DFT results

Crystal & Symmetry & System & Method & Remark & Result \\
\hline
the aqueous cleavage of the Ge-O bond of Ge(OGeH3)(OH)2-OGeH3 (a cluster model of GeO2) by water & - & 3 further explicit waters, in pure water, associative path & LC-ωPBE-D3(BJ)/SMD//B3LYP-D4 & this method missed its lab check; the change with temperature is unreliable & log₁₀(k$_{TST}$/s⁻¹) per bond (pure H₂O, 80 °C) 1.3; log₁₀(k$_{TST}$/s⁻¹) per bond (pure H₂O, 160 °C) 1.6 \\
gas-phase reaction SiH2Br2 → SiH2Br + Br & - & - & CCSD(T)//PBE0-D3(BJ) & - & BDE at 298 K 382.7 kJ/mol \\
180° DW on (010) in o-Zr$_{0.875}$Ti$_{0.125}$O$_2$ (Pca21) & - & tetragonal distortion pattern preserved across the wall, polar layers aligned, single random configuration of 216 sites & r2SCAN+rVV10 & - & a-axis lattice constant of the single-domain state 5.256 angstrom; lattice constant b (of a single domain) 5.019 Å; monodomain lattice parameter c 5.051 angstrom \\
gas-phase dissociative electron attachment e⁻ + GaCl2(NEt2) → GaCl(NEt2)⁻ + Cl & - & - & r2SCAN-D4//ωB97X-D3(BJ) & not checked against measurements & thermodynamic threshold energy at 0 K 2.03 eV \\
2×1-reconstructed clean Si(001) surface at +3.0% biaxial in-plane strain & - & reaction C (second layer) + Si (top layer) → C (top layer) + Si (second layer) (direct exchange between the top two layers; the two bonded atoms swap places directly, with no adatom or vacancy to help), A = 2.51 nm² per surface cell & HSE06-D3(BJ)//r2SCAN+rVV10 & not checked against measurements; a bare dimer is flat rather than buckled in some state; its electronic state is in doubt; on this stretched face a flat dimer may be lower; the surface rearranged as it relaxed & reaction energy -0.78 eV \\
Al adsorbed on free-standing monolayer 1T-PtSe$_2$ & - & - & r2SCAN+rVV10 & depends on the cell's size; the same atoms are lower as another defect; not checked against measurements & ΔH$_f$(q = 0) vs fcc Al 1.17 eV \\
a-In–Ga–Zn–O with cation ratio In:Ga:Zn = 3:1:1 & - & O atom (bonded to 3 In and 1 Ga; 3.34 Å from the defect) at interstitial H (charge -1; as H on metal; nearest metals Zn at 1.7 Å, In at 1.9 Å, In at 3.0 Å, In at 3.3 Å and Ga at 3.4 Å) & r²SCAN & not checked against measurements; a learned potential made the glass; usually not the lowest form at this charge; without the cell's charged background, about 0.2 eV higher per unit of positive charge; with the core hole its sign may differ & O 1s XPS binding energy shift (initial-state approximation) referenced to the mean of all O sites in the defect-free film 0.66 eV; O 1s BE shift (initial state only, same atom, defective minus pristine) -0.22 eV \\
molecular O$_2$ interstitial defect in amorphous GaZnO (Ga/Zn = 2/1) & - & void-edge site that at charge 0 holds triplet O$_2$ bound end-on to Zn, O–Zn = 2.44 Å, distal O not bonded to a metal, Fermi energy at the conduction band bottom, O$_2$ gas as reference & HISS & a learned potential made the glass; not checked against measurements, and a related check on crystals missed; without dispersion; one site in one model & E$_f$ (q = 0) 0.65 eV; E$_f$ (q = -1) -0.65 eV; E$_f$ (q = -2) -1.79 eV \\
Zr-site Mo in amorphous Ru$_{50}$Zr$_{50}$ & - & averaged over sites & r²SCAN & this method missed its lab check; a learned potential made the glass; only 1 site gave a value; sites were chosen for an easy hop of the host's atom & vacancy-hop activation energy relative to Zr self-diffusion (migration barrier difference minus binding energy) 0.48 eV \\
Hf$_2$Si$_2$O$_5$N$_2$ (amorphous) & - & reaction Hf-N + H2O → Hf-OH + H-N of one molecule with one Hf-N bond, at one 2.01 Å bond picked for a low transition state, with the attacked Hf bonded to 3 O and 2 N, and the leaving N to 4 Hf at angles of 96°, 103° and 151° to the bond, at the transition state & r2SCAN+rVV10 & a learned potential made the glass; other bonds change too; the attacked bond doesn't fully break & imaginary frequency ω$_i$ of the unstable mode in an otherwise rigid glass 690 cm^-1; Hf···N separation of the attacked centre and the leaving atom 2.07 angstrom; separation between the Hf under attack and the incoming molecule's O 2.50 angstrom; O(molecule)–H(transferred) distance 1.14 angstrom; distance between the leaving N and the transferred H 1.47 angstrom \\
B-Nb2O5 & C2/c & interstitial Mg & r2SCAN with HSE06 band edges & a lower state may be missing; such peaks were too low in GaN & emission peak energy for radiative hole capture in charge state +1 3.12 eV \\
single Rh adatom at an W-substituted B-type step of Rh(111), with every second edge atom replaced by W & - & - & RPBE & the added element's arrangement is assumed & energy change on moving from the terrace to the foot of the step -1.157 eV \\